Calculated properties

* scandium nickel germanide ScNi₂Ge₃ [I4/mmm]: PBEsol formation enthalpy -0.56 eV per atom
* Mg₅Ag₆Al intermetallic [C2/m]: PBEsol N(E) within ~0.4 eV of EF 0.267 states/eV per atom